Computed values

r2SCAN+rVV10 gives Pd2SbI2 (space group #160) a net magnetic moment μ of 0.0 Bohr magnetons per atom.